According to DFT-PBE, GeC$_3$Si$_6$ (space group Cm) has a density of states within about 0.4 eV of the Fermi energy of 0.100 states/eV per atom. At the DFT-PBE level, a neutral Ge-on-Pd antisite defect (GePd) in PdNiGeSi (space group P2$_1$/m) (32-atom cell) shows a density of states within about 0.4 eV of the Fermi energy of 0.369 states/eV per atom. At the SCAN level, TiSi2-type titanium digermanide shows a density of states within about 0.4 eV of the Fermi energy of 0.358 states/eV per atom. At the DFT-PBEsol level, a neutral Li vacancy defect (VLi) in lithium iron(II) chloride (space group Cmmm) (28-atom cell) (remark: doubtful) shows a density of states within about 0.4 eV of the Fermi energy of 0.349 states/eV per atom and a degree of spin polarisation around E$_F$ of -99.54 %.